Calculated properties

| compound | space group | case | functional | remark | calculated E_gap [eV] | expt. |
|---|---|---|---|---|---|---|
| NbMo2 | I4/mmm | (110) surface, 13.4 Å film | DFT-r2SCAN | - | 0.00 | - |
| ZrAgAl | P-6m2, no. 187 | (11-20)-oriented surface, 11.2 Å film | r2SCAN+rVV10+SOC | - | 0.00 | - |
| GaAl4P2Sb3 | Cm, no. 8 | (010)-oriented surface, 8.3 Å film | DFT-HSE06 | - | 1.47 | - |
| Cs3SnSb3 | Cm, no. 8 | - | DFT-PBEsol | doubtful: it relaxed to a cell whose proportions differ from the given one's by over 8% | 0.00 | - |
| ZrWCoSi2 | I-4m2, no. 119 | - | HISS | - | 0.00 | - |
| RhBi4 | P4/nbm, no. 125 | (110)-oriented surface, 13.3 Å film | r2SCAN+SOC | - | 0.00 | bulk RhBi4 (hexagonal): band gap = 0 eV (a metal, no gap) |
| Y5NiAu4 | P4/mmm | (110) surface, 7.5 Å film | r2SCAN+rVV10 | - | 0.00 | - |
| Ga2Al2S2Te3Se | P1, no. 1 | - | DFT-HSE06 | - | 2.81 | - |
| Ni2Si | P4/nmm, no. 129 | - | DFT-HSE06 | - | 0.00 | Ni2Si (Pnma): band gap = 0 eV (metallic, no gap) |
| NbPt6Ni2 | C2/m, no. 12 | (100)-oriented surface, 22.0 Å film | DFT-HSE06 | - | 0.00 | - |
| NaTaOCl4 | C2/m, no. 12 | 2D slab, 1 layer | optB88-vdW | - | 2.72 | - |
| Ba4Pb2Bi5 | P2/m | - | r2SCAN+rVV10+SOC | - | 0.00 | - |
| Ni2AuInSb | P3m1, no. 156 | (11-20)-oriented surface, 6.3 Å film | DFT-PBEsol | - | 0.00 | - |
| Cu2P | - | (111) slab, about 12 Å thick, with Ir for the outermost Cu | DFT-r2SCAN | - | 0.00 | - |
| Pd4AgSn | C2/m, no. 12 | (100)-oriented surface, 8.4 Å film | DFT-PBEsol | - | 0.00 | - |
| HfSSe | Cm, no. 8 | 2D slab, 1 layer | HISS+SOC | - | 1.76 | - |
| Ca2CdSb2 | Pnma, no. 62 | (001)-oriented surface, 8.7 Å film | DFT-HSE06 | - | 0.97 | - |
| CdZrF6 | Fm-3m, no. 225 | (001)-oriented surface, 4.2 Å film | GW (G0W0 from r2SCAN) | - | 9.51 | - |
| ScSb5Se3Te6 | Cm, no. 8 | 2D slab, 1 layer | HSE06+D3 | - | 1.17 | - |
| Sc2FeAg | P4/mmm, no. 123 | (110)-oriented surface, 8.8 Å film | HISS+SOC | doubtful | 0.00 | - |
| ordered ScP0.2As0.8 | Immm, no. 71 | - | DFT-PBEsol | - | 0.00 | - |
| Mg5Au3 | I4/mcm, no. 140 | - | DFT (LDA) | - | 0.00 | - |
| TaMoB | Cmcm, no. 63 | - | DFT-HSE06 | - | 0.00 | - |
| RbCu2I3 | Pnma | (100) surface, 13.9 Å film | DFT-HSE06 | - | 3.51 | - |
| TaW2Mo4 | Cm | (010) surface, 7.9 Å film | DFT-r2SCAN | - | 0.00 | - |
| Y4ScAg5 | P4/mmm | (110) surface, 9.9 Å film | DFT-PBEsol | - | 0.00 | - |
| PbCd2STe2 | P3m1 | (11-20) surface, 7.0 Å film | sX-LDA | - | 1.85 | - |
| Ba4SbBr5 | C2/m, no. 12 | (010)-oriented surface, 7.4 Å film | DFT-HSE06 | - | 1.39 | - |
| InGa3N2Sb2 | Cm, no. 8 | (010)-oriented surface, 3.8 Å film | rev-vdW-DF2 | - | 1.77 | - |
| Sc2InAlN4 | P4/mmm, no. 123 | (110)-oriented surface, 6.7 Å film | r2SCAN+D3(BJ)-ATM | - | 0.72 | - |
| TaPt2S3Se3 | Cm | sheet, 1 layer | HISS | - | 0.00 | - |
| YAu2Zn5 | C2/m, no. 12 | - | DFT-r2SCAN | - | 0.00 | - |